Simulation summary

With ωB97M-V with measured sublimation enthalpies and rev-vdW-DF2's formation energy of the solid, we obtain for the overall reaction MoF$_{5}$(g) + (13/2) Si$_{2}$Cl$_{6}$(g) = MoSi$_{2}$(s) + (39/4) SiCl$_{4}$(g) + (5/4) SiF$_{4}$(g) (remark: this method missed its lab check) a ΔH(298 K) of reaction of -9.90 eV. With PBE0-D3(BJ)/SMD//B3LYP-D4, we obtain for the reaction of the HF$_{2}$⁻ anion with Sn(OH)$_{3}$–OSn(OH)$_{3}$ (model compound for SnO$_{2}$) that cleaves the Sn–O linkage in water (4 further explicit waters, etchant at 1 mol/L, an alternative to the lowest path found, a path on which the metal first binds the new group) (remark: this method missed its lab check; the metal has fewer neighbors than in many solids, so may react far more easily than its film; the metal may hold too few waters; ωB97M-V's barriers on metals are below measured ones; forms with a further bridge, which can be much lower, were left out) an effective activation Gibbs energy at 25 °C (maximum rise above the lowest preceding minimum, reactants included) of 56.8 kJ mol⁻¹. With ωB97X-D3(BJ), we obtain for the ligand redistribution MoHCl$_{4}$(g) + BH$_{3}$(g) → MoH$_{2}$Cl$_{3}$(g) + BH$_{2}$Cl(g) a length of the reacting Mo–Cl bond in the first reactant of 2.26 Å, a Mayer's bond order for the reacting molybdenum-chlorine bond in the first-listed reactant of 1.12, a Hirshfeld stockholder charge of the first reactant's molybdenum atom of 0.61 e, a B–H bond length (reacting bond, second reactant) of 1.20 Å, a Mayer bond order (MBO) of the reactive B–H bond in the second reactant of 0.98 and a q(B) (Hirshfeld, second reactant) of 0.18 e. Calculations on a Zr atom (bonded to 7 O at 1.96 to 2.46 Å; 2.7 Å from the defect's centre; 0.9 Å into the amorphous ZrO2 from the interface) at an O vacancy (charge +2; 2.8 Å into the amorphous ZrO2 from the interface) in a stack of non-crystalline ZrO$_{2}$ layer over a non-crystalline SiO$_{2}$ underlayer with r2SCAN ΔSCF on HSE06 geometries (remark: atoms' shifts narrowly missed their lab check; one small model of the interface; includes a wider rearrangement of the stack; atoms move off their sites) yield a Zr 3d chemical shift from the average binding energy in the bulk-like region of the amorphous ZrO$_{2}$ in the absence of the defect of 0.85 eV. With HSE06, we obtain for tungsten incorporated on the hafnium sublattice in ordered Hf$_{0.5}$Zr$_{0.5}$O$_{2}$ (Pc) (polar orthorhombic phase, Hf and Zr in alternate (001) planes, charge 0, spin 1, about C1 symmetry, nucleus: W with 7 O at 2.03 to 2.26 Å, part of the defect and with the most spin) (remark: transition-metal guests' couplings missed their lab check; much of the isotropic part may be the PAW potential's error; the PAW potential made test molecules' isotropic parts too large; the orbital term is left out, and may be large; the isotropic part lacks core polarization; in a test radical the isotropic part was over 25% off the all-electron value) a ¹⁸³W hyperfine tensor principal value of smallest magnitude of -164 MHz, a ¹⁸³W A-tensor principal component with the second-largest absolute value of -190 MHz and a largest-magnitude principal value of the ¹⁸³W hyperfine tensor of -193 MHz. With rev-vdW-DF2, we obtain for the surface reaction RhCl(ads) → Rh(ads) + Cl(ads) on Rh(100) a Rh-Cl bond length in the transition state (breaking bond) of 2.54 Å, a TS imaginary mode frequency with a frozen slab (absolute value) of 52 1/cm, a net charge on the adsorbate at the saddle point (Bader partitioning) of -0.31 e and a ZPVE correction to the forward barrier height of -0.01 eV. Calculations on Li on Ge's site in cristobalite-like GeSe2 (I-42d) with DD-RSH-CAM (remark: a charge may not be stable) yield a FWHM at room temperature of the luminescence from electron capture by a centre of charge 0 of 0.44 eV. With LDA, we obtain for non-centrosymmetric orthorhombic Pca21 HfO$_{2}$ co-substituted with N on 3.12% of the anion positions and H on 3.12% of the anion positions (stress-free, Hf32O60N2H2 cell, single domain, axis 1 the long one and 3 along the polarization as counted from fluorite) (remark: not checked against measurements) a C$_{11}$ of 427 GPa, a C$_{22}$ of 413 GPa, a C$_{33}$ of 412 GPa, a C$_{23}$ of 143 GPa, a C$_{13}$ of 136 GPa and a C$_{12}$ of 170 GPa.